{"compound": "B27 titanium monosilicide", "system": "(001) facet, 9.9 Å thick layer", "method": "PBEsol", "density of states within about 0.2 eV of the Fermi level [states/eV per atom]": 0.836}